First-principles data

With r2SCAN, we obtain for indium monobromide [Fm-3m] a density of 4.44 g/cm³ and a cohesive energy of 2.58 eV/atom. Experiment gives InBr (orthorhombic, Cmcm) a density of 4.96 g/cm³.
With r²SCAN+rVV10, we obtain for oxovanadium(V) phosphate [P4/n] a calculated least direct gap of 2.06 eV.
With r²SCAN, of the electrons alone, at long wavelengths, we obtain for Ca5Ti2As6 [Pbam] a refractive index of 3.078 and a birefringence of 0.183.
With vdW-DF3-opt2, we obtain for Li(NH3)I [Cmc2_1] a net moment of 0.00 μB per atom.
With PBE, we obtain for aurous sulfate [C222] a density of 5.74 g/cm³, an energy above competing phases of 119 meV/atom and a cohesive energy of 3.70 eV/atom.
With r2SCAN, we obtain for SrGa4As4 [P-3m1] a volume of 23.8 Å³ per atom.
Calculations on Ba4Mg21Te5 [P321] (wavelength: 633, thickness: 10) with r²SCAN+rVV10 yield a yellowness b* of 11, a chroma C* of 11, a share of sunlight that a flat surface absorbs of 27 %, a transmittance of daylight through a film 10 nm thick of 45 %, a width of the hyperbolic range of photon energy of 0.16 eV and a contrast of the reflectance between polarisations at 633 nm of 7 points.
Calculations on Sc2TcAl [Fm-3m] with isotropic Eliashberg theory in PBEsol yield a superconducting temperature by isotropic Eliashberg theory of 0.0 K.